- bare Cu(111), Fe atom (in C4FeO4; bonded to 4 C, and to 3 Cu of the surface) of reacted Fe(CO)5 (split into C4FeO4 (on Cu) and CO (on Cu)), coverage 1.14 per nm²: PBEsol ΔSCF on r2SCAN+rVV10 geometries (remark: its lab check passed, but had no case like this; its calibration, in a metal, may not carry over; other products may be lower; less sure for a transition metal in a compound) binding energy Eb of the iron 2p3/2 level with respect to the Fermi energy after calibration to one experimental line 707.88 eV